Simulation summary

CaLaNiZn (Amm2) by DFT-r2SCAN => elastic constant (C44) 21.0 GPa, elastic constant (C55) 21.3 GPa, elastic constant (C66) 23.1 GPa